Calculated properties

amorphous indium gallium zinc oxide with an atomic ratio of In:Ga:Zn = 1:1:2, In atom (bonded to 5 O; to 6 O without the defect; 2.45 Å from the defect) at an O vacancy holding two H (charge +2; as one H on metal and a hydroxyl; the missing O was bonded to 2 In and 2 Zn; nearest metals Zn at 1.8 Å, In at 2.1 Å, In at 2.4 Å, Zn at 3.0 Å and Ga at 3.4 Å) by DFT-r2SCAN (remark: such values missed their lab check, which had only other elements; a learned potential made the glass) -> ¹¹⁵In NQCC (C_Q) -240 MHz, η$_{Q}$ 0.87
P + Sb system (two neutral atoms in free space), lowest-energy state found, zero impact parameter, as a function of c.m. collision energy by scalar-relativistic PBE0 (remark: not checked against measurements; the basis may hold a barely bound electron too tightly) -> distance of closest approach r$_{0}$ at E = 3000 eV 0.381 Å
LuPdAl (P-62m) by DFT-PBEsol (remark: not checked against measurements; the lattice has imaginary phonons at 295 K in one or more functionals) -> aa component of the squared intraband plasma frequency, (ħω_p,aa)² 13.5 eV², cc component of the squared intraband plasma frequency, (ħω_p,cc)² 33.0 eV²
isolated Pt adatom on a free-standing β-As monolayer by DFT-HSE06 (remark: the same atoms are lower as another defect; such sites, shapes and spins missed their lab check) -> spin magnetic moment per supercell, charge state +1 1 μ_B, d$_{NN}$(Pt–As), q = +1 2.38 Å, elevation of the platinum atom above the sheet's outer plane of atoms with charge +1 1.41 Å, net atomic charge of Pt from Bader analysis, charge state +1 -0.21 e, spin magnetic moment per supercell, charge state 0 0.0 μ_B, d$_{NN}$(Pt–As), q = 0 2.32 Å
m-hafnium(IV) oxide, Pb$_{\mathrm{Hf}}$ center, spin magnetic moments of 1 and 0 μB in charge states -1 and -2, respectively by DD-r²SCAN (remark: one charge is never the lowest (negative U); such values missed their lab check) -> emission linewidth at 0 K for electron capture by the -1 charge state 0.59 eV
otherwise clean Si(001) 2×1 surface with one Ge atom in the nearest equivalent outermost-layer site not bonded to the site, reaction Cl* + H* → HCl(g) (recombinative desorption) at the two atoms of one dimer (Si-Cl and Si-H), surface cell area 2.36 nm² by r²SCAN+rVV10 (remark: this method missed its lab check on barriers; a lower path may exist; no saddle was found) -> activation energy 2.90 eV
bare amorphous InGaZnO4, C atom (in C6H15InN; bonded to 2 H and 2 C) of reacted (3-dimethylaminopropyl)dimethylindium (split into C6H15InN (on O) and CH3 (on In)), coverage 0.86 per nm² by HSE06 ΔSCF on r²SCAN+rVV10 geometries (remark: not checked against measurements; one small patch, and a learned potential made the glass; other products may be lower) -> core-level C 1s binding-energy shift (relative to C bonded to 2 H and 2 C in gaseous InMe2(dmp)) 0.50 eV
gaseous CrBr2⁻, sextet, anion of: chromium dibromide by ωB97X-D3(BJ) -> Cr–Br interatomic distance (central atom to ligand) 2.463 Å, Br–Cr–Br interatomic angle 180 °
C (carbon) (Fd$\bar{3}$m), Nb$_{\mathrm{C}}$ center, lowest-energy configuration for each charge state by DD-r²SCAN -> (1+/0) donor level above the valence band 2.54 eV, pressure coefficient of the energy separation from the VBM up to the (+1/0) level 4 meV/GPa, pressure coefficient of the energy separation from the (+1/0) level up to the CBM 1 meV/GPa
elementary step IrH(PF$_{3}$)$_{4}$* → IrH(PF$_{3}$)$_{3}$* + PF$_{3}$* on Si-terminated IrSi(011) (b < a < c setting) by rev-vdW-DF2 (remark: this method puts whole depositions too far uphill) -> ΔE$_{rxn}$ (species adsorbed separately) -1.87 eV
anion dissociation (InHBr$_{2}$⁻ → InHBr + Br⁻, gas phase) by ωB97M-V//ωB97X-D3(BJ) (remark: not checked against measurements) -> ΔE of dissociation at 0 K 1.89 eV
(2×1) oxygen-covered W(110) surface (½ ML in threefold sites), reaction H2 → H* + H*, 1.13 nm² surface unit cell by rev-vdW-DF2//r²SCAN+rVV10 (remark: r2SCAN+rVV10 missed its lab check on barriers; the saddle may be that of another motion) -> E$_{TS}$ − E$_{IS}$, with the adsorbed state as initial state (IS) 0.11 eV, transition-state energy referenced to the reactants at infinite separation 0.06 eV